Simulation summary

According to phonons alone in r2SCAN, at 300 K, RhPd [R-3m] has a r2SCAN electron mean free path at 300 K, including any spin-orbit correction of 5.1 nm and a phonon-limited electrical resistivity at 300 K (r2SCAN, including any spin-orbit correction) of 11.64 μΩ·cm.